r2SCAN-D4/SMD//B3LYP-D4 with no outer waters run on aqueous conversion of [CoF4(H2O)2]⁻ (octahedral, singlet) to [CoF4(H2O)]⁻ (trigonal bipyramidal, quintet), stoichiometry completed with H₂O(l) (remark: not checked against measurements) finished: standard Gibbs energy change at 25 °C = -18.1 kJ/mol
rev-vdW-DF2 run on SiHCl/PtSi(011), Si-terminated, axes b < a < c finished: net Bader charge on the adsorbate = 0.29 e, work function change on adsorption (one adsorbate per 1.58 nm²) = 0.15 eV, highest harmonic wavenumber of the adsorbate = 2109 cm-1
transition-state theory on PBE0-D3(BJ) with Lindemann falloff run on the gas-phase reaction CH3CH(CH3)NC(CH3)NC(CH3)CH3 → CH3C(CH3)NC(CH3)NH + CH3CHCH2 (remark: the same calculation in ωB97M-V missed its lab check on main-group rates) finished: log10 of the rate constant in s⁻¹ (300 °C, in 100 Pa of N2) = -10.7
r2SCAN-D4//ωB97X-D3(BJ) run on gas-phase dissociative electron attachment e⁻ + MoO2Cl(NMe2) → MoO2(NMe2) + Cl⁻ (remark: not checked against measurements) finished: thermochemical threshold energy at 0 K = 0.91 eV
r2SCAN run on the Cu adatom on Al/Cu-terminated D513 Cu2Al3(10-10), ideal cut, lowest-energy termination (remark: not checked against measurements; its lowest form is Cu on Al's site plus Al adatom; a lower form of the defect may exist; this ideal face wouldn't be stable in equilibrium) finished: Vineyard attempt frequency (across [010]) = 1.0 THz, magnitude of the saddle's imaginary frequency (across [010]) = 1.7 THz
HSE06 run on H adatom on a freestanding 2H-WSe2 monolayer (remark: the same atoms are lower as another defect; such sites, shapes and spins missed their lab check) finished: net spin moment (charge +1) = 0.0 μB, distance from the H atom to its nearest neighbour, W (charge +1) = 1.75 Å, height of the H atom above the sheet's outer atomic plane (charge +1) = 0.14 Å, Bader charge of the H atom (charge +1) = -0.07 e, net spin moment (charge 0) = 1 μB, distance from the H atom to its nearest neighbour, Se (charge 0) = 1.56 Å
PW6B95-D3(BJ)//ωB97X-D3(BJ) run on gas-phase ligand-exchange reaction Pt(CH2CHCH2)2 + Zn(C2H5)2 → Pt(CH2CHCH2)(C2H5) + Zn(CH2CHCH2)(C2H5) (remark: not checked against measurements; the saddle lies below the separated products) finished: activation enthalpy at 298 K (from separated reactants, singlet path) = 35.8 kJ/mol
ωB97M-V/SMD//B3LYP-D4 run on the aqueous cleavage of the Ge-Si bond of Ge(SiH3)(OH)2-SiH3 (a cluster model of SiGe) by OH⁻ with N(CH3)4⁺, 3 further explicit waters, etchant at 1 mol/L, its parts already together, associative path (remark: this method missed its lab check) finished: Gibbs energy of the product complex relative to the separated reactants (25 °C) = -25.6 kJ/mol